DFT results

near-interface Si dangling bond (three Si–C back bonds) in polar-face 4H-SiC/SiO<sub>2</sub> after F addition, 0.8 Å into the 4H-SiC from interface 1, the Si face, (0001), of 4H-SiC against SiO2 / DFT-r2SCAN (remark: one site in one model; the site was built around H, so may be tight; a lower structure may be missing; not checked against measurements) / binding energy (positive if bound) relative to interstitial F 7.3 Å into the 4H-SiC (Fermi level at the VBM of 4H-SiC): 4.76 eV / binding energy (positive if bound) relative to interstitial F 7.3 Å into the 4H-SiC (Fermi level at mid-gap of 4H-SiC): 6.09 eV / binding energy (positive if bound) relative to interstitial F 7.3 Å into the 4H-SiC (Fermi level at the CBM of 4H-SiC): 4.79 eV